First-principles data

With r²SCAN, we obtain for tungsten diffusion by exchange with a vacancy in AlMo3 [No. 223] (substitutional on the Mo site, paired with V_Mo) a μ(W) at the transition state of 0 μB, a defect relaxation volume in the saddle-point configuration of -1.9 Å3, a shortest W-Mo interatomic distance at the saddle point of 2.44 Å and a shortest W-Al interatomic distance at the saddle point of 2.71 Å.